Relaxed structures from a DFT study of the etch step *RuO2F + *F → RuO2F2(g) (the Ru is an adatom, and takes F from the terrace) on Ru(10-10) with 1.1 F per nm² on its terrace

They can include metastable forms and reference structures, such as a clean host or a free molecule. Learned potentials proposed many of the starting structures, and made any amorphous part.

A slab (F2O2Ru65), relaxed in r2SCAN+rVV10 with the first 32 atoms held:
69
Lattice="10.788 0 0 -5.394 8.5036 0 0 0 25" pbc="T T F"
Ru 0 1.063 6
Ru 2.697 1.063 6
Ru 5.394 1.063 6
Ru 8.091 1.063 6
Ru -2.697 5.315 6
Ru 0 5.315 6
Ru 2.697 5.315 6
Ru 5.394 5.315 6
Ru -1.349 3.189 6.779
Ru 1.349 3.189 6.779
Ru 4.046 3.189 6.779
Ru 6.743 3.189 6.779
Ru -4.045 7.441 6.779
Ru -1.348 7.441 6.779
Ru 1.349 7.441 6.779
Ru 4.046 7.441 6.779
Ru 1.349 1.063 8.336
Ru 4.045 1.063 8.336
Ru 6.743 1.063 8.336
Ru 9.44 1.063 8.336
Ru -1.349 5.315 8.336
Ru 1.349 5.315 8.336
Ru 4.046 5.315 8.336
Ru 6.743 5.315 8.336
Ru 0 3.189 9.114
Ru 2.697 3.189 9.114
Ru 5.394 3.189 9.114
Ru 8.091 3.189 9.114
Ru -2.697 7.441 9.114
Ru 0 7.441 9.114
Ru 2.697 7.441 9.114
Ru 5.394 7.441 9.114
Ru 0 1.067 10.704
Ru 2.694 1.067 10.702
Ru 5.396 1.064 10.704
Ru 8.092 1.063 10.702
Ru -2.696 5.307 10.712
Ru -0.023 5.321 10.666
Ru 2.695 5.313 10.688
Ru 5.42 5.303 10.669
Ru 1.331 3.2 11.433
Ru 4.066 7.424 11.438
Ru -1.349 3.184 11.485
Ru 4.049 3.19 11.475
Ru 6.736 3.192 11.455
Ru -4.044 7.445 11.48
Ru -1.344 7.446 11.456
Ru 1.343 7.444 11.472
Ru 4.071 1.018 13.006
Ru 9.419 1.021 12.993
Ru 1.358 1.102 13.011
Ru 6.731 1.138 13
Ru 1.341 5.262 12.987
Ru 4.043 5.347 12.989
Ru 6.738 5.282 13.013
Ru -1.336 5.354 12.992
Ru -2.679 7.444 13.682
Ru 5.406 7.442 13.686
Ru -0.041 3.178 13.757
Ru 2.677 3.207 13.778
Ru 5.344 3.221 13.836
Ru 8.106 3.179 13.751
Ru 0.027 7.409 13.825
Ru 2.723 7.415 13.768
O 3.939 3.653 15.232
Ru 2.684 5.316 15.168
O 1.436 6.984 15.207
F -1.373 3.213 15.374
F 2.642 5.294 17.042

A slab (F2O2Ru65, net moment 0.7 μB), relaxed in r2SCAN+rVV10 with the first 32 atoms held:
69
Lattice="10.788 0 0 -5.394 8.5036 0 0 0 25" pbc="T T F"
Ru 0 1.063 6
Ru 2.697 1.063 6
Ru 5.394 1.063 6
Ru 8.091 1.063 6
Ru -2.697 5.315 6
Ru 0 5.315 6
Ru 2.697 5.315 6
Ru 5.394 5.315 6
Ru -1.349 3.189 6.779
Ru 1.349 3.189 6.779
Ru 4.046 3.189 6.779
Ru 6.743 3.189 6.779
Ru -4.045 7.441 6.779
Ru -1.348 7.441 6.779
Ru 1.349 7.441 6.779
Ru 4.046 7.441 6.779
Ru 1.349 1.063 8.336
Ru 4.045 1.063 8.336
Ru 6.743 1.063 8.336
Ru 9.44 1.063 8.336
Ru -1.349 5.315 8.336
Ru 1.349 5.315 8.336
Ru 4.046 5.315 8.336
Ru 6.743 5.315 8.336
Ru 0 3.189 9.114
Ru 2.697 3.189 9.114
Ru 5.394 3.189 9.114
Ru 8.091 3.189 9.114
Ru -2.697 7.441 9.114
Ru 0 7.441 9.114
Ru 2.697 7.441 9.114
Ru 5.394 7.441 9.114
Ru 0 1.067 10.702
Ru 2.694 1.068 10.702
Ru 5.397 1.065 10.703
Ru 8.091 1.063 10.701
Ru -2.697 5.309 10.71
Ru -0.022 5.321 10.664
Ru 2.694 5.313 10.688
Ru 5.42 5.302 10.668
Ru 1.329 3.2 11.436
Ru 4.066 7.425 11.435
Ru -1.35 3.185 11.482
Ru 4.049 3.191 11.474
Ru 6.738 3.191 11.456
Ru -4.045 7.446 11.479
Ru -1.344 7.446 11.455
Ru 1.344 7.443 11.472
Ru 4.074 1.021 13.004
Ru 9.419 1.022 12.987
Ru 1.361 1.098 13.007
Ru 6.726 1.127 12.997
Ru 1.344 5.266 12.987
Ru 4.042 5.346 12.983
Ru 6.738 5.288 13.006
Ru -1.334 5.353 12.986
Ru -2.68 7.441 13.686
Ru 5.407 7.444 13.693
Ru -0.037 3.175 13.759
Ru 2.677 3.207 13.778
Ru 5.348 3.227 13.837
Ru 8.1 3.183 13.751
Ru 0.031 7.403 13.829
Ru 2.722 7.42 13.766
O 3.94 3.653 15.232
Ru 2.7 5.322 15.168
O 1.446 6.991 15.212
F -1.378 3.206 15.374
F 2.719 5.356 17.042

A slab (F2O2Ru65), relaxed in r2SCAN+rVV10 with the first 32 atoms held:
69
Lattice="10.788 0 0 -5.394 8.5036 0 0 0 25" pbc="T T F"
Ru 0 1.063 6
Ru 2.697 1.063 6
Ru 5.394 1.063 6
Ru 8.091 1.063 6
Ru -2.697 5.315 6
Ru 0 5.315 6
Ru 2.697 5.315 6
Ru 5.394 5.315 6
Ru -1.349 3.189 6.779
Ru 1.349 3.189 6.779
Ru 4.046 3.189 6.779
Ru 6.743 3.189 6.779
Ru -4.045 7.441 6.779
Ru -1.348 7.441 6.779
Ru 1.349 7.441 6.779
Ru 4.046 7.441 6.779
Ru 1.349 1.063 8.336
Ru 4.045 1.063 8.336
Ru 6.743 1.063 8.336
Ru 9.44 1.063 8.336
Ru -1.349 5.315 8.336
Ru 1.349 5.315 8.336
Ru 4.046 5.315 8.336
Ru 6.743 5.315 8.336
Ru 0 3.189 9.114
Ru 2.697 3.189 9.114
Ru 5.394 3.189 9.114
Ru 8.091 3.189 9.114
Ru -2.697 7.441 9.114
Ru 0 7.441 9.114
Ru 2.697 7.441 9.114
Ru 5.394 7.441 9.114
Ru -0.005 1.063 10.706
Ru 2.698 1.064 10.703
Ru 5.394 1.062 10.702
Ru 8.091 1.061 10.709
Ru -2.695 5.309 10.71
Ru -0.019 5.304 10.675
Ru 2.702 5.315 10.687
Ru 5.416 5.321 10.666
Ru 4.066 3.196 11.432
Ru 1.323 7.423 11.45
Ru -1.335 3.201 11.472
Ru 1.344 3.18 11.481
Ru 6.739 3.194 11.48
Ru -4.053 7.445 11.462
Ru -1.351 7.447 11.471
Ru 4.051 7.444 11.501
Ru 1.313 1.006 13.012
Ru 6.757 1.046 12.971
Ru 4.043 1.093 13.004
Ru 9.455 1.138 13.009
Ru -1.33 5.316 13.01
Ru 1.36 5.328 12.981
Ru 4.055 5.27 12.96
Ru 6.739 5.357 12.991
Ru 8.069 3.177 13.738
Ru -2.713 7.443 13.693
Ru -0.026 7.432 13.741
Ru 0.06 3.225 13.829
Ru 2.7 3.164 13.753
Ru 5.449 3.185 13.754
Ru 2.67 7.436 13.797
Ru 5.368 7.398 13.83
Ru 2.764 5.256 15.116
O 3.979 6.873 15.237
O 1.55 3.669 15.283
F 6.762 3.173 15.385
F 1.127 7.705 15.417

A slab (F2O2Ru65, net moment 0.9 μB), relaxed in r2SCAN+rVV10 with the first 32 atoms held:
69
Lattice="10.788 0 0 -5.394 8.5036 0 0 0 25" pbc="T T F"
Ru 0 1.063 6
Ru 2.697 1.063 6
Ru 5.394 1.063 6
Ru 8.091 1.063 6
Ru -2.697 5.315 6
Ru 0 5.315 6
Ru 2.697 5.315 6
Ru 5.394 5.315 6
Ru -1.349 3.189 6.779
Ru 1.349 3.189 6.779
Ru 4.046 3.189 6.779
Ru 6.743 3.189 6.779
Ru -4.045 7.441 6.779
Ru -1.348 7.441 6.779
Ru 1.349 7.441 6.779
Ru 4.046 7.441 6.779
Ru 1.349 1.063 8.336
Ru 4.045 1.063 8.336
Ru 6.743 1.063 8.336
Ru 9.44 1.063 8.336
Ru -1.349 5.315 8.336
Ru 1.349 5.315 8.336
Ru 4.046 5.315 8.336
Ru 6.743 5.315 8.336
Ru 0 3.189 9.114
Ru 2.697 3.189 9.114
Ru 5.394 3.189 9.114
Ru 8.091 3.189 9.114
Ru -2.697 7.441 9.114
Ru 0 7.441 9.114
Ru 2.697 7.441 9.114
Ru 5.394 7.441 9.114
Ru -0.006 1.063 10.706
Ru 2.698 1.064 10.703
Ru 5.395 1.062 10.7
Ru 8.091 1.061 10.708
Ru -2.695 5.31 10.708
Ru -0.019 5.303 10.674
Ru 2.701 5.315 10.686
Ru 5.415 5.322 10.665
Ru 4.068 3.196 11.432
Ru 1.323 7.424 11.45
Ru -1.338 3.199 11.471
Ru 1.344 3.181 11.481
Ru 6.74 3.194 11.477
Ru -4.053 7.445 11.461
Ru -1.349 7.446 11.473
Ru 4.049 7.441 11.499
Ru 1.31 1.01 13.009
Ru 6.757 1.047 12.967
Ru 4.041 1.092 12.999
Ru 9.459 1.124 13.005
Ru -1.332 5.311 13.004
Ru 1.359 5.329 12.98
Ru 4.051 5.271 12.959
Ru 6.736 5.355 12.985
Ru 8.074 3.184 13.742
Ru -2.713 7.439 13.694
Ru -0.026 7.445 13.744
Ru 0.054 3.235 13.831
Ru 2.703 3.162 13.752
Ru 5.441 3.186 13.754
Ru 2.673 7.44 13.796
Ru 5.363 7.395 13.83
Ru 2.762 5.255 15.115
O 3.976 6.87 15.241
O 1.553 3.664 15.281
F 6.763 3.169 15.384
F 1.131 7.662 15.428

A slab (F2O2Ru65), relaxed in r2SCAN+rVV10 with the first 32 atoms held:
69
Lattice="10.788 0 0 -5.394 8.5036 0 0 0 25" pbc="T T F"
Ru 0 1.063 6
Ru 2.697 1.063 6
Ru 5.394 1.063 6
Ru 8.091 1.063 6
Ru -2.697 5.315 6
Ru 0 5.315 6
Ru 2.697 5.315 6
Ru 5.394 5.315 6
Ru -1.349 3.189 6.779
Ru 1.349 3.189 6.779
Ru 4.046 3.189 6.779
Ru 6.743 3.189 6.779
Ru -4.045 7.441 6.779
Ru -1.348 7.441 6.779
Ru 1.349 7.441 6.779
Ru 4.046 7.441 6.779
Ru 1.349 1.063 8.336
Ru 4.045 1.063 8.336
Ru 6.743 1.063 8.336
Ru 9.44 1.063 8.336
Ru -1.349 5.315 8.336
Ru 1.349 5.315 8.336
Ru 4.046 5.315 8.336
Ru 6.743 5.315 8.336
Ru 0 3.189 9.114
Ru 2.697 3.189 9.114
Ru 5.394 3.189 9.114
Ru 8.091 3.189 9.114
Ru -2.697 7.441 9.114
Ru 0 7.441 9.114
Ru 2.697 7.441 9.114
Ru 5.394 7.441 9.114
Ru -0.003 1.061 10.702
Ru 2.699 1.065 10.7
Ru 5.394 1.058 10.703
Ru 8.086 1.053 10.707
Ru -2.696 5.315 10.708
Ru -0.02 5.306 10.666
Ru 2.698 5.317 10.689
Ru 5.42 5.326 10.666
Ru 4.069 3.199 11.435
Ru -1.339 3.196 11.465
Ru 1.343 3.186 11.463
Ru 6.744 3.193 11.473
Ru -4.051 7.441 11.467
Ru -1.354 7.446 11.469
Ru 1.322 7.427 11.457
Ru 4.047 7.438 11.493
Ru 1.324 1.016 13.001
Ru 4.033 1.068 13.007
Ru 6.763 1.081 12.991
Ru 9.458 1.115 13.011
Ru -1.321 5.336 13.01
Ru 1.356 5.332 12.993
Ru 4.036 5.292 12.975
Ru 6.734 5.322 13.007
Ru 5.4 3.185 13.694
Ru 8.124 3.192 13.687
Ru -2.73 7.438 13.699
Ru -0.008 7.436 13.739
Ru 0.017 3.221 13.837
Ru 2.743 3.176 13.751
Ru 2.645 7.411 13.819
Ru 5.383 7.413 13.832
O 1.467 3.601 15.199
Ru 2.777 5.228 15.165
O 4.027 6.902 15.197
F 1.118 7.807 15.398
F 2.952 5.075 17.024

A slab (F2O2Ru65, net moment 0.4 μB), relaxed in r2SCAN+rVV10 with the first 32 atoms held:
69
Lattice="10.788 0 0 -5.394 8.5036 0 0 0 25" pbc="T T F"
Ru 0 1.063 6
Ru 2.697 1.063 6
Ru 5.394 1.063 6
Ru 8.091 1.063 6
Ru -2.697 5.315 6
Ru 0 5.315 6
Ru 2.697 5.315 6
Ru 5.394 5.315 6
Ru -1.349 3.189 6.779
Ru 1.349 3.189 6.779
Ru 4.046 3.189 6.779
Ru 6.743 3.189 6.779
Ru -4.045 7.441 6.779
Ru -1.348 7.441 6.779
Ru 1.349 7.441 6.779
Ru 4.046 7.441 6.779
Ru 1.349 1.063 8.336
Ru 4.045 1.063 8.336
Ru 6.743 1.063 8.336
Ru 9.44 1.063 8.336
Ru -1.349 5.315 8.336
Ru 1.349 5.315 8.336
Ru 4.046 5.315 8.336
Ru 6.743 5.315 8.336
Ru 0 3.189 9.114
Ru 2.697 3.189 9.114
Ru 5.394 3.189 9.114
Ru 8.091 3.189 9.114
Ru -2.697 7.441 9.114
Ru 0 7.441 9.114
Ru 2.697 7.441 9.114
Ru 5.394 7.441 9.114
Ru -0.003 1.061 10.702
Ru 2.699 1.065 10.7
Ru 5.395 1.058 10.701
Ru 8.087 1.054 10.706
Ru -2.695 5.315 10.708
Ru -0.019 5.305 10.665
Ru 2.697 5.317 10.689
Ru 5.419 5.327 10.665
Ru 4.068 3.198 11.432
Ru -1.34 3.195 11.463
Ru 1.344 3.186 11.464
Ru 6.743 3.193 11.472
Ru -4.049 7.441 11.465
Ru -1.353 7.445 11.47
Ru 1.323 7.429 11.458
Ru 4.046 7.437 11.493
Ru 1.322 1.018 12.999
Ru 4.032 1.072 13.001
Ru 6.763 1.078 12.987
Ru 9.459 1.109 13.008
Ru -1.322 5.329 13.004
Ru 1.355 5.331 12.992
Ru 4.034 5.291 12.971
Ru 6.731 5.323 13.003
Ru 5.399 3.185 13.698
Ru 8.121 3.197 13.691
Ru -2.728 7.432 13.7
Ru -0.004 7.45 13.742
Ru 0.021 3.225 13.839
Ru 2.739 3.173 13.751
Ru 2.647 7.412 13.82
Ru 5.382 7.408 13.832
O 1.474 3.594 15.205
Ru 2.783 5.223 15.165
O 4.025 6.901 15.2
F 1.128 7.773 15.41
F 2.971 5.057 17.021

A slab (F2O2Ru65, net moment 0.7 μB), relaxed in r2SCAN+rVV10 with the first 32 atoms held:
69
Lattice="10.788 0 0 -5.394 8.5036 0 0 0 25" pbc="T T F"
Ru 0 1.063 6
Ru 2.697 1.063 6
Ru 5.394 1.063 6
Ru 8.091 1.063 6
Ru -2.697 5.315 6
Ru 0 5.315 6
Ru 2.697 5.315 6
Ru 5.394 5.315 6
Ru -1.349 3.189 6.779
Ru 1.349 3.189 6.779
Ru 4.046 3.189 6.779
Ru 6.743 3.189 6.779
Ru -4.045 7.441 6.779
Ru -1.348 7.441 6.779
Ru 1.349 7.441 6.779
Ru 4.046 7.441 6.779
Ru 1.349 1.063 8.336
Ru 4.045 1.063 8.336
Ru 6.743 1.063 8.336
Ru 9.44 1.063 8.336
Ru -1.349 5.315 8.336
Ru 1.349 5.315 8.336
Ru 4.046 5.315 8.336
Ru 6.743 5.315 8.336
Ru 0 3.189 9.114
Ru 2.697 3.189 9.114
Ru 5.394 3.189 9.114
Ru 8.091 3.189 9.114
Ru -2.697 7.441 9.114
Ru 0 7.441 9.114
Ru 2.697 7.441 9.114
Ru 5.394 7.441 9.114
Ru 0 1.067 10.702
Ru 2.695 1.067 10.702
Ru 5.397 1.065 10.703
Ru 8.092 1.063 10.701
Ru -2.696 5.309 10.71
Ru -0.022 5.322 10.664
Ru 2.695 5.312 10.687
Ru 5.42 5.302 10.668
Ru 1.329 3.199 11.435
Ru 4.066 7.424 11.436
Ru -1.349 3.184 11.482
Ru 4.05 3.191 11.475
Ru 6.739 3.191 11.456
Ru -4.044 7.445 11.479
Ru -1.343 7.446 11.455
Ru 1.344 7.443 11.471
Ru 4.073 1.021 13.004
Ru 9.419 1.022 12.988
Ru 1.361 1.097 13.006
Ru 6.726 1.127 12.998
Ru 1.344 5.266 12.983
Ru 4.042 5.346 12.986
Ru 6.737 5.288 13.005
Ru -1.335 5.353 12.985
Ru -2.68 7.441 13.686
Ru 5.407 7.444 13.693
Ru -0.035 3.174 13.759
Ru 2.674 3.205 13.777
Ru 5.349 3.228 13.838
Ru 8.1 3.183 13.752
Ru 0.03 7.403 13.829
Ru 2.72 7.419 13.767
O 3.936 3.649 15.23
Ru 2.687 5.316 15.168
O 1.444 6.987 15.213
F -1.373 3.217 15.374
F 2.656 5.301 17.04

A slab (F2O2Ru65, net moment 0.8 μB), relaxed in r2SCAN+rVV10 with the first 32 atoms held:
69
Lattice="10.788 0 0 -5.394 8.5036 0 0 0 25" pbc="T T F"
Ru 0 1.063 6
Ru 2.697 1.063 6
Ru 5.394 1.063 6
Ru 8.091 1.063 6
Ru -2.697 5.315 6
Ru 0 5.315 6
Ru 2.697 5.315 6
Ru 5.394 5.315 6
Ru -1.349 3.189 6.779
Ru 1.349 3.189 6.779
Ru 4.046 3.189 6.779
Ru 6.743 3.189 6.779
Ru -4.045 7.441 6.779
Ru -1.348 7.441 6.779
Ru 1.349 7.441 6.779
Ru 4.046 7.441 6.779
Ru 1.349 1.063 8.336
Ru 4.045 1.063 8.336
Ru 6.743 1.063 8.336
Ru 9.44 1.063 8.336
Ru -1.349 5.315 8.336
Ru 1.349 5.315 8.336
Ru 4.046 5.315 8.336
Ru 6.743 5.315 8.336
Ru 0 3.189 9.114
Ru 2.697 3.189 9.114
Ru 5.394 3.189 9.114
Ru 8.091 3.189 9.114
Ru -2.697 7.441 9.114
Ru 0 7.441 9.114
Ru 2.697 7.441 9.114
Ru 5.394 7.441 9.114
Ru -0.001 1.064 10.703
Ru 2.692 1.067 10.696
Ru 5.398 1.064 10.703
Ru 8.093 1.062 10.705
Ru -2.693 5.315 10.701
Ru 0.006 5.312 10.706
Ru 2.694 5.308 10.698
Ru 5.416 5.314 10.67
Ru -1.339 3.184 11.483
Ru 1.339 3.178 11.452
Ru 4.063 3.19 11.456
Ru 6.748 3.181 11.451
Ru -4.054 7.441 11.482
Ru -1.34 7.443 11.476
Ru 1.355 7.426 11.502
Ru 4.051 7.449 11.473
Ru 4.065 5.34 12.921
Ru 1.34 1.058 13.012
Ru 4.036 1.074 12.994
Ru 6.721 1.09 13.006
Ru 9.435 1.068 13.012
Ru -1.379 5.317 13.004
Ru 1.313 5.284 13.02
Ru 6.745 5.292 12.988
Ru 8.101 3.184 13.698
Ru -0.052 7.447 13.686
Ru 2.678 7.43 13.73
Ru -2.688 7.459 13.683
Ru -0.044 3.174 13.768
Ru 2.752 3.205 13.788
Ru 5.368 3.213 13.787
Ru 5.401 7.424 13.771
O 1.391 4.312 14.918
O 4.126 3.649 15.302
Ru 3.178 5.36 15.26
F 4.893 6.455 15.592
F 2.273 7.114 15.764

A slab (F2O2Ru65, net moment 0.2 μB), relaxed in r2SCAN+rVV10 with the first 32 atoms held:
69
Lattice="10.788 0 0 -5.394 8.5036 0 0 0 25" pbc="T T F"
Ru 0 1.063 6
Ru 2.697 1.063 6
Ru 5.394 1.063 6
Ru 8.091 1.063 6
Ru -2.697 5.315 6
Ru 0 5.315 6
Ru 2.697 5.315 6
Ru 5.394 5.315 6
Ru -1.349 3.189 6.779
Ru 1.349 3.189 6.779
Ru 4.046 3.189 6.779
Ru 6.743 3.189 6.779
Ru -4.045 7.441 6.779
Ru -1.348 7.441 6.779
Ru 1.349 7.441 6.779
Ru 4.046 7.441 6.779
Ru 1.349 1.063 8.336
Ru 4.045 1.063 8.336
Ru 6.743 1.063 8.336
Ru 9.44 1.063 8.336
Ru -1.349 5.315 8.336
Ru 1.349 5.315 8.336
Ru 4.046 5.315 8.336
Ru 6.743 5.315 8.336
Ru 0 3.189 9.114
Ru 2.697 3.189 9.114
Ru 5.394 3.189 9.114
Ru 8.091 3.189 9.114
Ru -2.697 7.441 9.114
Ru 0 7.441 9.114
Ru 2.697 7.441 9.114
Ru 5.394 7.441 9.114
Ru -0.004 1.057 10.704
Ru 2.698 1.062 10.703
Ru 5.396 1.058 10.695
Ru 8.091 1.056 10.706
Ru -2.694 5.318 10.704
Ru -0.004 5.309 10.678
Ru 2.697 5.317 10.689
Ru 5.392 5.316 10.705
Ru -1.347 3.187 11.455
Ru 1.34 3.186 11.466
Ru 4.057 3.196 11.477
Ru 6.741 3.191 11.476
Ru -1.338 7.447 11.477
Ru 1.343 7.445 11.452
Ru 4.041 7.424 11.51
Ru -4.056 7.452 11.495
Ru 1.334 5.332 12.899
Ru 4.044 1.045 13.011
Ru 6.746 1.031 13
Ru 1.344 1.099 13.005
Ru 9.466 1.092 13.007
Ru -1.401 5.315 12.981
Ru 6.719 5.319 13.015
Ru 4.051 5.306 13.094
Ru 5.448 3.137 13.684
Ru 2.758 3.166 13.699
Ru 8.08 3.177 13.68
Ru -2.714 7.437 13.686
Ru 5.421 7.468 13.703
Ru 0.02 3.249 13.819
Ru -0.029 7.39 13.795
Ru 2.688 7.461 13.756
O 3.153 4.668 14.938
O 0.457 4.251 15.339
Ru 1.565 5.775 15.345
F 0.03 7.101 15.842
F 2.773 7.382 15.811

A slab (F2O2Ru65, net moment 0.4 μB), relaxed in r2SCAN+rVV10 with the first 32 atoms held:
69
Lattice="10.788 0 0 -5.394 8.5036 0 0 0 25" pbc="T T F"
Ru 0 1.063 6
Ru 2.697 1.063 6
Ru 5.394 1.063 6
Ru 8.091 1.063 6
Ru -2.697 5.315 6
Ru 0 5.315 6
Ru 2.697 5.315 6
Ru 5.394 5.315 6
Ru -1.349 3.189 6.779
Ru 1.349 3.189 6.779
Ru 4.046 3.189 6.779
Ru 6.743 3.189 6.779
Ru -4.045 7.441 6.779
Ru -1.348 7.441 6.779
Ru 1.349 7.441 6.779
Ru 4.046 7.441 6.779
Ru 1.349 1.063 8.336
Ru 4.045 1.063 8.336
Ru 6.743 1.063 8.336
Ru 9.44 1.063 8.336
Ru -1.349 5.315 8.336
Ru 1.349 5.315 8.336
Ru 4.046 5.315 8.336
Ru 6.743 5.315 8.336
Ru 0 3.189 9.114
Ru 2.697 3.189 9.114
Ru 5.394 3.189 9.114
Ru 8.091 3.189 9.114
Ru -2.697 7.441 9.114
Ru 0 7.441 9.114
Ru 2.697 7.441 9.114
Ru 5.394 7.441 9.114
Ru 0 1.062 10.694
Ru 2.697 1.063 10.697
Ru 5.397 1.058 10.705
Ru 8.089 1.054 10.7
Ru -2.698 5.318 10.704
Ru 0.007 5.316 10.71
Ru 2.701 5.322 10.696
Ru 5.402 5.31 10.682
Ru 4.066 7.442 11.434
Ru -1.348 3.187 11.48
Ru 1.343 3.193 11.475
Ru 4.049 3.195 11.475
Ru 6.737 3.19 11.471
Ru -4.05 7.446 11.471
Ru -1.339 7.448 11.49
Ru 1.354 7.427 11.502
Ru 4.075 5.338 12.935
Ru 1.347 1.044 13.001
Ru 9.421 1.023 12.993
Ru 4.045 1.092 13.003
Ru 6.713 1.093 13.007
Ru -1.341 5.313 13.009
Ru 6.77 5.318 12.985
Ru 1.344 5.31 13.072
Ru -0.052 3.149 13.689
Ru 2.651 3.158 13.697
Ru 8.095 3.179 13.689
Ru -2.678 7.441 13.686
Ru -0.034 7.449 13.709
Ru 5.396 3.209 13.772
Ru 2.683 7.479 13.798
Ru 5.442 7.452 13.778
O 2.151 4.579 14.972
Ru 3.645 5.742 15.399
F 4.904 4.131 15.616
O 2.529 7.229 15.659
F 5.302 6.94 15.785
